* elpasolite Rb₂NaScF₆: HSE calculated smallest direct band-gap energy E_g,dir 9.38 eV, bandgap calculated with spin–orbit coupling (SOC) 9.37 eV
* KTi4N5 (space group R-3m): r²SCAN volumetric mass density 4.62 g/cc, cohesive energy (E_coh) 5.97 eV/atom, DOS at E_F 0.22 per eV per atom